Relaxed structures from a DFT study of W on Ga's site in GaAlSb2 (P-4m2)

They can include metastable forms and reference structures, such as a clean host or a free molecule. Learned potentials proposed many of the starting structures, and made any amorphous part.

A periodic cell (Al24Ga23Sb48W, charge -1), relaxed in r2SCAN+rVV10:
96
Lattice="8.6766 0 -12.2576 4.3383 13.0149 -6.1288 8.6766 4.3383 12.2576" pbc="T T T"
Al 10.847 10.839 -15.322
Sb 10.844 8.675 -13.778
Sb 10.844 13.015 -13.786
Sb 15.186 13.013 -13.789
W 8.679 0.006 -12.253
Ga 8.682 8.676 -12.254
Ga 13.017 8.671 -12.257
Ga 8.686 13.013 -12.254
Ga 13.017 13.013 -12.266
Ga 8.676 4.332 -12.236
Sb 8.679 2.136 -10.741
Sb 8.676 6.515 -10.732
Sb 13.014 6.503 -10.732
Sb 8.678 10.843 -10.737
Sb 13.019 10.844 -10.736
Sb 17.352 15.176 -10.737
Al 6.509 2.178 -9.191
Al 10.847 2.179 -9.192
Al 6.511 6.515 -9.189
Al 10.843 6.512 -9.19
Al 6.514 10.846 -9.192
Al 15.188 10.849 -9.194
Al 10.848 10.853 -9.197
Sb 6.505 4.346 -7.652
Sb 10.842 8.685 -7.654
Sb 15.187 8.681 -7.651
Sb 15.196 13.017 -7.65
Sb 10.857 4.343 -7.646
Sb 6.505 8.676 -7.649
Sb 6.47 13.015 -7.641
Sb 10.858 13.016 -7.649
Ga 4.344 4.336 -6.126
Ga 8.679 4.34 -6.133
Ga 13.017 4.342 -6.116
Ga 4.34 8.684 -6.105
Ga 8.672 8.677 -6.127
Ga 13.012 8.68 -6.134
Ga 8.669 13.012 -6.148
Ga 13.026 13.017 -6.133
Ga 17.366 13.016 -6.126
Sb 4.339 2.172 -4.609
Sb 8.681 2.168 -4.61
Sb 4.339 6.499 -4.606
Sb 8.674 6.506 -4.604
Sb 13.014 6.519 -4.603
Sb 8.68 10.846 -4.606
Sb 13.019 10.848 -4.607
Sb 17.356 10.847 -4.601
Sb 4.338 10.884 -4.617
Sb 13.016 15.183 -4.601
Sb 17.351 15.185 -4.605
Al 2.176 2.168 -3.065
Al 6.51 2.167 -3.068
Al 10.846 2.174 -3.063
Al 2.175 6.504 -3.059
Al 6.504 6.506 -3.061
Al 10.843 6.509 -3.061
Al 15.178 6.51 -3.058
Al 6.507 10.835 -3.066
Al 10.844 10.844 -3.069
Al 15.185 10.845 -3.059
Al 15.189 15.185 -3.063
Sb 2.161 4.338 -1.522
Sb 6.503 4.335 -1.522
Sb 10.838 4.341 -1.518
Sb 15.224 4.34 -1.508
Sb 6.516 8.674 -1.516
Sb 10.849 8.678 -1.518
Sb 15.188 8.681 -1.519
Sb 10.847 13.013 -1.525
Sb 15.188 13.016 -1.521
Ga 4.331 4.332 0
Ga 8.671 4.334 0.001
Ga 13.026 4.338 -0.015
Ga 8.681 8.669 0.009
Ga 13.021 8.673 0.006
Ga 8.672 13.011 -0.008
Ga 13.017 13.015 0.002
Sb 4.34 2.164 1.522
Sb 8.678 6.5 1.533
Sb 13.013 6.504 1.527
Sb 8.683 10.844 1.523
Sb 13.017 10.846 1.525
Sb 13.014 15.178 1.525
Al 6.502 2.171 3.064
Al 6.505 6.507 3.07
Al 10.852 6.506 3.069
Al 10.849 10.849 3.071
Al 10.839 15.187 3.067
Sb 6.511 4.338 4.612
Sb 10.851 4.338 4.611
Sb 10.848 8.676 4.608
Sb 10.854 13.014 4.608
Ga 8.682 4.336 6.138
Ga 8.68 8.674 6.136
Sb 8.675 6.51 7.657

A periodic cell (Al24Ga23Sb48W, atomic moments summing to 0.9 μB), relaxed in r2SCAN+rVV10 with forces of up to 0.11 eV/Å left:
96
Lattice="8.6766 0 -12.2576 4.3383 13.0149 -6.1288 8.6766 4.3383 12.2576" pbc="T T T"
Sb 10.844 8.679 -13.782
Sb 10.843 13.015 -13.773
Sb 15.188 13.016 -13.777
Ga 8.677 4.347 -12.251
Ga 13.017 8.676 -12.262
Ga 8.673 13.012 -12.25
Ga 13.017 13.012 -12.256
W 8.671 0.007 -12.25
Sb 8.675 2.156 -10.726
Sb 8.677 6.516 -10.731
Sb 13.015 6.508 -10.739
Sb 8.68 10.842 -10.732
Sb 13.016 10.842 -10.737
Sb 17.348 15.184 -10.735
Al 10.869 2.167 -9.188
Al 10.848 6.512 -9.196
Al 10.851 10.847 -9.192
Al 15.185 10.848 -9.195
Sb 6.51 4.345 -7.656
Sb 10.85 4.341 -7.658
Sb 10.848 8.678 -7.652
Sb 15.185 8.679 -7.655
Sb 6.488 13.013 -7.653
Sb 10.863 13.015 -7.655
Sb 15.19 13.017 -7.655
Sb 6.508 8.67 -7.647
Ga 8.681 4.337 -6.134
Ga 13.018 4.337 -6.129
Ga 4.339 8.663 -6.119
Ga 8.68 8.674 -6.13
Ga 13.019 8.678 -6.131
Ga 8.69 13.014 -6.14
Ga 13.026 13.015 -6.13
Ga 17.356 13.012 -6.13
Sb 4.339 2.168 -4.604
Sb 8.677 2.169 -4.611
Sb 4.338 6.49 -4.607
Sb 8.673 6.505 -4.61
Sb 13.01 6.507 -4.607
Sb 8.684 10.844 -4.611
Sb 13.015 10.847 -4.609
Sb 17.349 10.845 -4.605
Sb 4.34 10.861 -4.606
Sb 13.012 15.183 -4.607
Sb 17.344 15.182 -4.609
Al 6.511 2.169 -3.065
Al 10.842 2.172 -3.064
Al 6.506 6.504 -3.067
Al 10.84 6.509 -3.065
Al 15.183 6.529 -3.073
Al 6.528 10.848 -3.058
Al 10.847 10.846 -3.066
Al 15.181 10.849 -3.065
Al 15.18 15.187 -3.065
Al 19.502 15.189 -3.058
Sb 2.167 4.346 -1.524
Sb 6.507 4.338 -1.524
Sb 10.831 4.34 -1.526
Sb 15.196 4.34 -1.525
Sb 6.509 8.673 -1.527
Sb 10.847 8.677 -1.526
Sb 15.184 8.685 -1.521
Sb 10.845 13.015 -1.527
Sb 15.182 13.018 -1.524
Ga 4.339 4.34 -0.004
Ga 8.67 4.337 0.003
Ga 13 4.338 -0.007
Ga 8.68 8.675 -0.003
Ga 13.015 8.676 0
Ga 8.682 13.012 0.001
Ga 13.013 13.01 -0.005
Ga 17.351 13.016 -0.001
Sb 4.347 2.171 1.515
Sb 8.671 6.508 1.521
Sb 13.004 6.507 1.522
Sb 8.677 10.842 1.521
Sb 13.01 10.845 1.521
Sb 13.013 15.18 1.515
Al 6.507 2.171 3.064
Al 6.505 6.511 3.063
Al 10.84 6.509 3.063
Al 15.161 6.506 3.074
Al 10.844 10.845 3.064
Al 15.181 10.85 3.059
Al 10.845 15.165 3.055
Al 15.18 15.163 3.055
Sb 6.509 4.341 4.603
Sb 10.848 4.341 4.605
Sb 10.845 8.675 4.605
Sb 10.847 13.008 4.608
Ga 8.678 4.337 6.125
Ga 8.676 8.679 6.127
Ga 13.015 8.667 6.125
Sb 8.674 6.509 7.645
Al 10.841 6.527 9.184
Al 10.844 10.848 9.189

A periodic cell (Al12Ga11Sb24W, charge +1, net moment 2 μB), relaxed in HSE06:
48
Lattice="-4.3383 -8.6766 -6.1288 4.3383 -8.6766 6.1288 -8.6766 4.3383 6.1288" pbc="T T T"
W -4.339 -8.669 -6.093
Al -6.534 -6.514 -3.052
Sb -2.181 -13.01 -1.532
Sb -6.497 -8.679 -1.527
Sb -2.173 -8.675 -1.531
Sb -6.517 -4.342 -1.531
Sb -2.182 -4.335 -1.536
Ga -4.349 -13.002 0.001
Ga -4.335 -8.674 0.006
Ga -8.662 -4.345 0.03
Ga -4.347 -4.346 0
Sb -0.004 -15.142 1.527
Sb -4.335 -10.845 1.529
Sb 0.003 -10.838 1.532
Sb -8.668 -6.523 1.525
Sb -4.332 -6.507 1.521
Sb 0.01 -6.518 1.529
Sb -8.671 -2.161 1.518
Sb -4.34 -2.18 1.522
Sb -0.005 -2.208 1.518
Al -6.516 -10.829 3.048
Al -2.169 -10.851 3.067
Al -10.827 -6.5 3.064
Al -6.497 -6.503 3.059
Al -2.166 -6.504 3.06
Al -10.822 -2.172 3.064
Al -6.506 -2.18 3.057
Al -2.192 -2.17 3.077
Sb -6.519 -13.014 4.611
Sb -6.49 -8.676 4.584
Sb -2.163 -8.677 4.587
Sb 2.172 -8.676 4.621
Sb -6.509 -4.34 4.591
Sb -2.174 -4.343 4.596
Sb -6.495 -0.01 4.582
Ga -4.328 -8.677 6.121
Ga -8.669 -8.634 6.075
Ga -8.673 -4.338 6.117
Ga -4.344 -4.34 6.119
Ga -8.672 -0.043 6.075
Ga -4.335 -0.003 6.121
Ga -0.031 -8.677 6.162
Sb -4.337 -6.508 7.638
Sb -4.336 -2.173 7.636
Sb -0.013 -6.491 7.655
Al -6.49 -6.524 9.178
Al -2.187 -6.527 9.184
Al -6.486 -2.146 9.181

A periodic cell (Al12Ga11Sb24W, net moment 1 μB), relaxed in HSE06 with forces of up to 0.11 eV/Å left:
48
Lattice="-4.3383 -8.6766 -6.1288 4.3383 -8.6766 6.1288 -8.6766 4.3383 6.1288" pbc="T T T"
Al -6.52 -6.507 -3.055
Sb -2.167 -13.017 -1.529
Sb -6.504 -8.674 -1.526
Sb -2.166 -8.675 -1.533
Sb -6.504 -4.339 -1.528
Sb -2.157 -4.332 -1.538
Ga -4.341 -13.008 -0.002
Ga 0.001 -13.027 0.001
Ga -4.332 -8.67 0
Ga 0 -8.678 0.001
Ga -8.676 -4.34 -0.005
Ga -4.329 -4.336 -0.007
Sb 0.004 -15.213 1.539
Sb -4.332 -10.842 1.524
Sb 0.003 -10.849 1.52
Sb -8.67 -6.512 1.52
Sb -4.334 -6.502 1.523
Sb 0.006 -6.511 1.519
Sb -8.673 -2.166 1.514
Sb -4.339 -2.171 1.52
Sb 0.001 -2.145 1.531
Al -6.51 -10.836 3.05
Al -2.163 -10.849 3.067
Al -10.83 -6.509 3.069
Al -6.505 -6.506 3.062
Al -2.164 -6.51 3.061
Al -10.823 -2.166 3.068
Al -6.509 -2.171 3.057
Al -2.182 -2.169 3.075
Sb -6.528 -13.014 4.599
Sb -6.515 -8.679 4.588
Sb -2.175 -8.679 4.596
Sb 2.176 -8.682 4.599
Sb -6.513 -4.336 4.591
Sb -2.175 -4.343 4.596
Sb -6.508 -0.006 4.59
Ga -4.346 -8.678 6.118
Ga -0.01 -8.676 6.129
W 4.331 -8.674 6.121
Ga -4.345 -4.342 6.124
Ga -8.672 0.006 6.128
Ga -4.341 0 6.124
Sb -4.337 -6.512 7.643
Sb -4.341 -2.171 7.642
Sb -0.007 -6.502 7.65
Al -6.501 -6.522 9.177
Al -2.175 -6.52 9.186
Al -6.503 -2.156 9.184

A periodic cell (Al12Ga11Sb24W, charge -1), relaxed in HSE06 with forces of up to 0.18 eV/Å left:
48
Lattice="-4.3383 -8.6766 -6.1288 4.3383 -8.6766 6.1288 -8.6766 4.3383 6.1288" pbc="T T T"
Al -2.173 -10.847 -3.051
Al -6.501 -6.488 -3.052
Al -2.165 -6.473 -3.052
Sb -2.157 -13.013 -1.523
Sb -6.511 -8.66 -1.52
Sb -2.157 -8.659 -1.535
Sb -6.512 -4.326 -1.513
Sb -2.148 -4.315 -1.521
W -0.007 -17.33 -0.011
Ga -4.333 -13.008 0.001
Ga -0.002 -13.038 0.026
Ga -8.686 -8.66 0.002
Ga -4.326 -8.656 -0.008
Ga -0.006 -8.662 0.018
Ga -8.693 -4.321 -0.004
Ga -4.327 -4.315 -0.001
Ga 0.003 -4.293 0.033
Sb 0.009 -15.225 1.541
Sb -4.327 -10.827 1.515
Sb 0.006 -10.844 1.518
Sb -8.679 -6.495 1.533
Sb -4.334 -6.489 1.528
Sb 0.01 -6.489 1.525
Sb -8.682 -2.15 1.526
Sb -4.334 -2.156 1.537
Sb 0.001 -2.097 1.535
Al -6.494 -10.845 3.058
Al -2.16 -10.842 3.069
Al 2.163 -10.841 3.066
Al -6.51 -6.498 3.07
Al -2.161 -6.502 3.07
Al 2.169 -6.504 3.072
Al -6.512 -2.152 3.065
Al -2.159 -2.168 3.084
Sb -6.54 -13.004 4.61
Sb -6.526 -8.674 4.589
Sb -2.174 -8.674 4.604
Sb 2.19 -8.678 4.613
Sb -6.514 -4.323 4.601
Sb -2.184 -4.338 4.615
Sb -6.519 0.015 4.597
Ga -4.354 -8.666 6.121
Ga 0.007 -8.669 6.123
Ga -4.35 -4.336 6.147
Sb -4.341 -6.511 7.66
Sb 0.003 -6.501 7.654
Sb -4.342 -2.152 7.653
Al -2.159 -6.49 9.193

A periodic cell (Al12Ga11Sb24W, charge +3), relaxed in HSE06 with forces of up to 0.12 eV/Å left:
48
Lattice="-4.3383 -8.6766 -6.1288 4.3383 -8.6766 6.1288 -8.6766 4.3383 6.1288" pbc="T T T"
W -4.356 -8.643 -6.081
Al -6.532 -6.548 -3.062
Sb -6.524 -4.358 -1.571
Sb -2.193 -12.993 -1.525
Sb -6.486 -8.686 -1.517
Sb -2.182 -8.67 -1.499
Sb -2.204 -4.322 -1.519
Ga -4.355 -12.989 -0.003
Ga -4.348 -8.682 0.027
Ga -4.376 -4.367 0.005
Ga -8.623 -4.369 0.058
Sb 0.034 -15.132 1.476
Sb -4.344 -10.862 1.542
Sb -8.674 -6.552 1.527
Sb -4.343 -6.514 1.524
Sb 0.005 -6.518 1.548
Sb -8.66 -2.163 1.508
Sb -4.347 -2.201 1.518
Sb -0.006 -2.15 1.458
Sb -0.005 -10.81 1.55
Al -6.532 -10.808 3.032
Al -2.182 -10.85 3.065
Al -10.807 -6.476 3.081
Al -6.498 -6.507 3.055
Al -2.179 -6.493 3.054
Al -10.781 -2.182 3.087
Al -6.508 -2.197 3.066
Al -2.222 -2.163 3.089
Sb -6.464 -8.68 4.586
Sb -2.157 -8.669 4.564
Sb -6.502 -4.354 4.598
Sb -2.157 -4.341 4.581
Sb -6.479 -0.016 4.591
Sb -6.606 -13.039 4.665
Sb 2.203 -8.669 4.683
Ga -8.653 -8.564 6.035
Ga -8.663 -0.086 6.041
Ga -4.309 -8.678 6.122
Ga -8.655 -4.324 6.111
Ga -4.328 -4.334 6.095
Ga -4.323 -0.02 6.119
Ga -0.097 -8.682 6.209
Sb -4.331 -6.496 7.622
Sb -0.003 -6.472 7.65
Sb -4.342 -2.194 7.631
Al -2.185 -6.569 9.153
Al -6.474 -6.54 9.157
Al -6.478 -2.107 9.175

A periodic cell (Al12Ga11Sb24W, charge +3, net moment 2 μB), relaxed in HSE06:
48
Lattice="-4.3383 -8.6766 -6.1288 4.3383 -8.6766 6.1288 -8.6766 4.3383 6.1288" pbc="T T T"
Al -6.52 -6.522 -3.071
Sb -2.18 -12.994 -1.518
Sb -6.498 -8.681 -1.515
Sb -2.159 -8.676 -1.515
Sb -6.504 -4.358 -1.529
Sb -2.168 -4.35 -1.529
W -0.017 -17.337 0.005
Ga -4.325 -8.682 -0.026
Ga 0.005 -8.673 0.006
Ga -8.647 -4.348 0.002
Ga -4.331 -4.346 -0.032
Sb 0.005 -15.14 1.519
Sb 0.004 -10.835 1.547
Sb -8.671 -6.526 1.532
Sb -4.326 -6.51 1.542
Sb 0.004 -6.512 1.544
Sb -8.672 -2.176 1.524
Sb -4.343 -2.19 1.537
Sb -0.001 -2.193 1.51
Sb -4.33 -10.844 1.551
Al -6.51 -10.832 3.043
Al -6.497 -6.502 3.039
Al -6.51 -2.178 3.044
Al -2.16 -10.849 3.061
Al -10.829 -6.496 3.05
Al -2.16 -6.506 3.057
Al -10.822 -2.177 3.051
Al -2.187 -2.166 3.055
Sb -6.5 -13.019 4.61
Sb -6.502 -8.668 4.6
Sb -2.184 -8.682 4.608
Sb 2.131 -8.678 4.619
Sb -6.518 -4.341 4.614
Sb -2.174 -4.327 4.613
Sb -6.5 -0.017 4.6
Ga -4.344 -8.668 6.109
Ga -8.672 -8.622 6.088
Ga -4.346 -4.341 6.094
Ga -0.005 -4.33 6.108
Ga -8.669 -0.038 6.089
Ga -4.335 -0.017 6.099
Ga -0.053 -8.671 6.157
Sb -4.339 -6.504 7.657
Sb -0.008 -6.491 7.676
Sb -4.339 -2.175 7.66
Al -6.494 -6.523 9.172
Al -2.18 -6.529 9.178
Al -6.498 -2.141 9.177

A periodic cell (Al12Ga11Sb24W, charge -3), relaxed in HSE06 with forces of up to 0.14 eV/Å left:
48
Lattice="-4.3383 -8.6766 -6.1288 4.3383 -8.6766 6.1288 -8.6766 4.3383 6.1288" pbc="T T T"
Al -2.234 -10.862 -3.047
Al -6.501 -6.453 -3.049
Al -2.232 -6.459 -3.044
Sb -2.164 -13.032 -1.522
Sb -2.138 -8.658 -1.533
Sb -6.51 -8.649 -1.545
Sb -6.481 -4.287 -1.477
Sb -2.114 -4.313 -1.5
Ga -8.674 -8.67 -0.001
Ga -4.32 -8.66 -0.027
Ga -4.29 -4.301 0.03
Ga -0.042 -13.12 0.116
Ga -0.018 -8.679 0.062
Ga -8.634 -4.32 0.053
Ga 0.02 -4.237 0.119
Sb -0.034 -15.383 1.53
Sb 0.02 -10.865 1.548
Sb -4.325 -10.837 1.483
Sb -4.346 -6.504 1.533
Sb 0.013 -6.496 1.549
Sb -0.024 -1.955 1.503
Sb -8.694 -6.512 1.56
Sb -8.706 -2.146 1.567
Sb -4.331 -2.141 1.55
Al -6.491 -10.798 3.02
Al -2.174 -10.827 3.072
Al 2.171 -10.806 3.119
Al 2.163 -6.57 3.128
Al -6.52 -6.525 3.097
Al -2.178 -6.537 3.08
Al -6.514 -2.153 3.08
Al -2.142 -2.182 3.081
Sb -6.289 -13.01 4.428
Sb -6.576 -8.688 4.623
Sb -2.193 -8.688 4.62
Sb -2.194 -4.368 4.616
Sb -6.532 -4.332 4.618
Sb -6.524 0.011 4.616
Sb 2.42 -8.699 4.71
W -8.366 -12.993 5.993
Ga 0.108 -8.721 6.016
Ga -4.378 -8.688 6.114
Ga 0.001 -4.389 6.14
Ga -4.354 -4.361 6.151
Sb 0.029 -6.577 7.623
Sb -4.361 -6.539 7.667
Sb -4.365 -2.163 7.658
Al -2.142 -6.544 9.144

A periodic cell (Al12Ga11Sb24W, charge -2, net moment 3 μB), relaxed in HSE06:
48
Lattice="-4.3383 -8.6766 -6.1288 4.3383 -8.6766 6.1288 -8.6766 4.3383 6.1288" pbc="T T T"
Al -2.169 -10.857 -3.016
Al -6.486 -6.474 -3.045
Al -2.169 -6.459 -3.02
Sb -2.145 -13.042 -1.514
Sb -6.511 -8.651 -1.517
Sb -2.143 -8.655 -1.53
Sb -6.469 -4.299 -1.512
Sb -2.103 -4.285 -1.509
Ga -8.679 -8.665 0.014
Ga -4.318 -8.651 -0.01
Ga -0.011 -8.665 0.033
Ga -8.658 -4.314 -0.016
Ga -4.289 -4.304 -0.001
Ga -0.021 -13.155 0.104
Ga 0.025 -4.19 0.105
Sb -0.003 -10.874 1.481
Sb -4.326 -10.827 1.502
Sb -8.691 -6.488 1.534
Sb -4.346 -6.484 1.529
Sb -0.015 -6.463 1.486
Sb -8.692 -2.152 1.537
Sb -4.327 -2.149 1.543
Sb 0.018 -15.371 1.599
Sb 0.028 -1.972 1.594
Al -6.488 -10.839 3.05
Al 2.137 -10.841 3.047
Al -2.154 -10.827 3.057
Al -6.525 -6.512 3.078
Al -2.169 -6.507 3.063
Al 2.128 -6.499 3.05
Al -2.144 -2.154 3.086
Al -6.513 -2.138 3.071
Sb 2.1 -8.673 4.535
Sb -6.449 -13.005 4.556
Sb -6.564 -8.685 4.606
Sb -2.213 -8.67 4.604
Sb -6.524 -4.323 4.6
Sb -2.187 -4.342 4.605
Sb -6.517 0.025 4.613
Ga -4.385 -8.669 6.123
Ga -0.012 -8.68 6.098
Ga -4.351 -4.342 6.14
Ga 0.006 -4.347 6.125
Sb 0.021 -6.521 7.645
Sb -4.346 -6.51 7.67
Sb -4.35 -2.166 7.665
Al -2.141 -6.497 9.181
W -4.355 -4.331 12.126

A periodic cell (Al12Ga11Sb24W, charge -1, net moment 2 μB), relaxed in HSE06:
48
Lattice="-4.3383 -8.6766 -6.1288 4.3383 -8.6766 6.1288 -8.6766 4.3383 6.1288" pbc="T T T"
Al -2.184 -10.853 -3.046
Al -6.535 -6.482 -3.02
Al -2.173 -6.481 -3.043
Sb -2.15 -13.032 -1.533
Sb -6.518 -8.666 -1.515
Sb -2.155 -8.666 -1.537
Sb -6.513 -4.307 -1.501
Sb -2.147 -4.316 -1.519
Ga -4.324 -8.659 -0.013
Ga -0.006 -8.678 0.015
Ga -8.707 -4.328 -0.016
Ga -4.325 -4.322 0.007
Ga -0.009 -13.107 0.058
Ga -0.001 -4.26 0.059
Sb 0.011 -10.867 1.504
Sb -4.315 -10.835 1.493
Sb -8.698 -6.504 1.524
Sb -4.345 -6.5 1.529
Sb 0.004 -6.497 1.509
Sb -8.701 -2.16 1.517
Sb -4.341 -2.157 1.533
Sb -0.035 -15.291 1.604
Sb -0.039 -2.061 1.58
Al -6.492 -10.82 3.007
Al -2.155 -10.841 3.058
Al -6.527 -6.516 3.067
Al -2.164 -6.52 3.06
Al 2.164 -6.519 3.061
Al -6.527 -2.159 3.056
Al -2.192 -2.176 3.108
Sb -6.475 -13.016 4.472
Sb -6.54 -8.694 4.59
Sb -2.157 -8.683 4.6
Sb 2.251 -8.697 4.586
Sb -2.185 -4.363 4.609
Sb -6.524 -4.335 4.589
Sb -6.532 0.008 4.594
W -8.584 -13.004 6.087
Ga -4.351 -8.685 6.096
Ga 0.061 -8.694 6.083
Ga -4.355 -4.355 6.128
Ga 0.01 -4.35 6.118
Ga -4.36 0.005 6.125
Sb -4.344 -6.531 7.638
Sb 0.022 -6.532 7.625
Sb -4.353 -2.171 7.636
Al -2.15 -6.539 9.138
Al -6.506 -6.519 9.177

A periodic cell (Al12Ga11Sb24W, charge -1, net moment 4 μB), relaxed in HSE06:
48
Lattice="-4.3383 -8.6766 -6.1288 4.3383 -8.6766 6.1288 -8.6766 4.3383 6.1288" pbc="T T T"
Al -2.16 -10.866 -3.026
Al -6.512 -6.479 -3.04
Al -2.166 -6.469 -3.034
Sb -2.159 -13.051 -1.524
Sb -6.514 -8.664 -1.526
Sb -2.153 -8.664 -1.539
Sb -6.477 -4.313 -1.508
Sb -2.139 -4.3 -1.507
Ga -0.014 -13.099 0.03
Ga -4.324 -8.66 -0.017
Ga -0.007 -8.675 0.009
Ga -8.659 -4.328 -0.013
Ga -4.311 -4.321 0.011
Ga 0.013 -4.261 0.034
Sb 0.007 -10.876 1.497
Sb -4.319 -10.837 1.492
Sb -8.695 -6.501 1.52
Sb -4.346 -6.501 1.527
Sb -0.012 -6.479 1.499
Sb -8.697 -2.164 1.522
Sb -4.335 -2.155 1.532
Sb 0.002 -15.239 1.605
Sb 0.017 -2.123 1.61
Al -6.486 -10.857 3.023
Al 2.158 -10.842 3.048
Al 2.143 -6.519 3.046
Al -2.157 -10.849 3.052
Al -6.529 -6.519 3.062
Al -2.172 -6.511 3.062
Al -6.522 -2.156 3.056
Al -2.172 -2.174 3.09
Sb -6.422 -13.022 4.535
Sb -6.541 -8.702 4.583
Sb -2.2 -8.685 4.586
Sb 2.128 -8.678 4.557
Sb -2.188 -4.354 4.61
Sb -6.524 -4.337 4.586
Sb -6.514 0.014 4.593
Ga -4.368 -8.684 6.108
Ga -0.004 -8.692 6.084
Ga -4.358 -4.354 6.131
Ga 0.002 -4.355 6.124
Ga -4.347 0 6.131
Sb -4.344 -6.526 7.65
Sb 0.022 -6.537 7.629
Sb -4.351 -2.177 7.649
Al -2.143 -6.511 9.154
W -4.307 -4.343 12.196

A periodic cell (Al12Ga11Sb24W, charge +1, net moment 2 μB), relaxed in DD-RSH-CAM:
48
Lattice="-4.3383 -8.6766 -6.1288 4.3383 -8.6766 6.1288 -8.6766 4.3383 6.1288" pbc="T T T"
W -4.338 -8.669 -6.087
Al -6.533 -6.515 -3.054
Sb -2.182 -13.01 -1.538
Sb -6.497 -8.679 -1.534
Sb -2.173 -8.675 -1.538
Sb -6.519 -4.343 -1.537
Sb -2.184 -4.335 -1.543
Ga -4.349 -13.002 0.001
Ga -4.334 -8.674 0.006
Ga -8.669 -4.345 0.027
Ga -4.348 -4.346 0
Sb -0.005 -15.145 1.529
Sb -4.336 -10.845 1.536
Sb 0.004 -10.839 1.539
Sb -8.668 -6.523 1.531
Sb -4.332 -6.507 1.528
Sb 0.011 -6.517 1.536
Sb -8.671 -2.162 1.524
Sb -4.339 -2.179 1.526
Sb -0.006 -2.205 1.519
Al -2.169 -10.852 3.067
Al -6.517 -10.832 3.05
Al -10.83 -6.5 3.061
Al -6.498 -6.504 3.059
Al -2.165 -6.504 3.06
Al -10.824 -2.172 3.061
Al -6.506 -2.18 3.056
Al -2.19 -2.169 3.075
Sb -6.531 -13.014 4.609
Sb -6.488 -8.677 4.578
Sb -2.16 -8.677 4.581
Sb 2.183 -8.676 4.62
Sb -6.509 -4.34 4.585
Sb -2.173 -4.342 4.59
Sb -6.494 -0.009 4.576
Ga -4.326 -8.677 6.121
Ga -8.668 -8.636 6.074
Ga -8.673 -4.339 6.117
Ga -4.344 -4.34 6.118
Ga -8.672 -0.04 6.073
Ga -4.334 -0.003 6.122
Ga -0.024 -8.676 6.159
Sb -4.338 -6.508 7.644
Sb -4.336 -2.174 7.643
Sb -0.014 -6.492 7.662
Al -6.489 -6.522 9.18
Al -2.188 -6.524 9.186
Al -6.486 -2.148 9.183

A periodic cell (Al12Ga11Sb24W, net moment 1 μB), relaxed in DD-RSH-CAM with forces of up to 0.11 eV/Å left:
48
Lattice="-4.3383 -8.6766 -6.1288 4.3383 -8.6766 6.1288 -8.6766 4.3383 6.1288" pbc="T T T"
Al -6.519 -6.507 -3.058
Sb -2.166 -13.017 -1.535
Sb -6.504 -8.675 -1.533
Sb -2.166 -8.675 -1.54
Sb -6.505 -4.339 -1.533
Sb -2.157 -4.332 -1.544
Ga -4.34 -13.008 -0.002
Ga 0.001 -13.032 0.002
Ga -4.332 -8.671 0
Ga -0.001 -8.678 0.002
Ga -8.68 -4.34 -0.007
Ga -4.328 -4.336 -0.007
Sb 0.003 -15.223 1.539
Sb 0.004 -10.85 1.526
Sb -4.333 -10.842 1.531
Sb -8.672 -6.511 1.526
Sb -4.334 -6.502 1.529
Sb 0.007 -6.51 1.525
Sb -8.674 -2.167 1.519
Sb -4.338 -2.17 1.525
Sb 0 -2.136 1.53
Al -6.511 -10.839 3.053
Al -2.163 -10.849 3.067
Al -10.833 -6.508 3.067
Al -6.506 -6.507 3.062
Al -2.164 -6.51 3.062
Al -10.826 -2.166 3.066
Al -6.509 -2.171 3.056
Al -2.18 -2.168 3.072
Sb -6.539 -13.014 4.6
Sb -6.515 -8.68 4.582
Sb -2.173 -8.679 4.591
Sb 2.187 -8.683 4.599
Sb -6.514 -4.337 4.585
Sb -2.175 -4.342 4.589
Sb -6.508 -0.005 4.584
Ga -4.346 -8.678 6.119
Ga -0.005 -8.675 6.128
W 4.331 -8.674 6.123
Ga -4.345 -4.341 6.123
Ga -8.672 0.01 6.128
Ga -4.341 -0.001 6.124
Sb -4.337 -6.511 7.649
Sb -4.341 -2.172 7.649
Sb -0.007 -6.502 7.657
Al -6.5 -6.52 9.179
Al -2.175 -6.517 9.188
Al -6.502 -2.159 9.187

A periodic cell (Al12Ga11Sb24W, charge -1), relaxed in DD-RSH-CAM with forces of up to 0.17 eV/Å left:
48
Lattice="-4.3383 -8.6766 -6.1288 4.3383 -8.6766 6.1288 -8.6766 4.3383 6.1288" pbc="T T T"
Al -2.176 -10.848 -3.052
Al -6.499 -6.488 -3.054
Al -2.168 -6.472 -3.054
Sb -2.157 -13.014 -1.529
Sb -6.512 -8.66 -1.527
Sb -2.156 -8.658 -1.543
Sb -6.514 -4.327 -1.518
Sb -2.148 -4.315 -1.527
W -0.008 -17.329 -0.008
Ga -4.333 -13.008 0.002
Ga -0.001 -13.042 0.026
Ga -8.687 -8.66 0.003
Ga -4.325 -8.655 -0.009
Ga -0.006 -8.662 0.019
Ga -8.699 -4.321 -0.006
Ga -4.327 -4.315 0
Ga 0.003 -4.288 0.033
Sb 0.009 -15.233 1.541
Sb -4.328 -10.826 1.521
Sb 0.007 -10.847 1.523
Sb -8.68 -6.494 1.538
Sb -4.334 -6.489 1.534
Sb 0.011 -6.486 1.531
Sb -8.683 -2.151 1.531
Sb -4.333 -2.155 1.543
Sb 0.002 -2.088 1.534
Al -6.495 -10.849 3.06
Al -2.161 -10.843 3.068
Al 2.164 -10.838 3.068
Al -6.51 -6.498 3.07
Al -2.16 -6.502 3.071
Al 2.17 -6.507 3.075
Al -6.512 -2.152 3.064
Al -2.156 -2.168 3.082
Sb -6.553 -13.005 4.612
Sb -6.526 -8.676 4.583
Sb -2.171 -8.675 4.599
Sb 2.203 -8.678 4.614
Sb -6.514 -4.323 4.595
Sb -2.184 -4.337 4.609
Sb -6.519 0.016 4.591
Ga -4.353 -8.666 6.121
Ga 0.013 -8.669 6.121
Ga -4.35 -4.335 6.147
Sb -4.341 -6.511 7.666
Sb 0.003 -6.502 7.66
Sb -4.342 -2.153 7.66
Al -2.16 -6.487 9.195
